Simulation summary

Q: What does rev-vdW-DF2//r²SCAN+rVV10 give for the etch step Cl2(g) → Cl (on 1 Al) + Cl (on 1 O), with the surface's Al-O formed (Cl2 breaking its Cl-Cl bond) on bare a-Al2O3 (1.11 nm² surface cell) (remark: not checked against measurements; one patch of a glass that a learned potential made)?
A: The barrier height ΔE‡ above the adsorbed pre-reaction complex is 0.66 eV, the ETS (relative to separated reactants) is 0.00 eV and the reverse activation energy is 0.18 eV.

Task: estimate the PBEsol + Landauer transport result for Mg at the Σ11 (113)[1-10] symmetric tilt grain boundary in fcc Al (substituting for Al, 7.56 solute atoms per nm²) (remark: the same calculation in r2SCAN missed its lab check on pure metals' clean boundaries; may not be converged).
Answer: added area-specific resistance vs. the undoped boundary 0.164 fΩ m², resistance-area product 0.454 fΩ m², ⟨R⟩, average electron reflection probability 40.7 % and Landauer G/A 0.8980 ×10¹⁵ S/m²

Task: estimate the DFT-HSE06 result for a Li interstitial next to a Mn-for-Ga substitution (Li_i–Mn_Ga) in wurtzite gallium(III) nitride (charge +1, spin 2, about C1 symmetry, nucleus: N with 1 Li at 1.93 Å, 3 Ga at 1.95 to 1.99 Å and 1 Mn at 2.13 Å, 2.13 Å from the atom with the most spin).
Answer: site-projected net spin of p character (PAW sphere) 0.025 electrons

Q: What does PBEsol on rescaled r²SCAN geometries give for a free-standing 2.28 nm thick (112) film of Al3Ti in I4/mmm (D022 structure, 10 atomic layers) (remark: functionals differ widely on its moments)?
A: The maximum atomic magnetic moment is 0.00 μB.